DFT results

As2SSe2 in C2/m, monoclinic
functional: r²SCAN+D3(BJ)
shortest distance from S to its first shell of neighbours: 2.304 Å
longest distance from S to its first shell of neighbours: 2.553 Å

CdAuKS2 in P2/c, monoclinic, ε_[100] = +1%, uniaxial
functional: HSE06
remark: doubtful: two programs disagree under PBEsol
shortest distance from S to its first shell of neighbours: 2.309 Å